an antiparallel bilayer of WS2 sliding from AbA BaB to AbA CbC stacking, sites lettered from the bottom, anions in capitals by rev-vdW-DF2 (remark: not checked against measurements) → lattice constant (fixed at the monolayer value) 3.170 Å